According to r2SCAN meta-GGA, the sodium lithium tin fluoride NaLiSnF6 (P-31c) has an average Na Bader charge of 0.92 e, an average Li Bader charge of 0.92 e, an average Sn Bader charge of 2.83 e and an average F Bader charge of -0.78 e.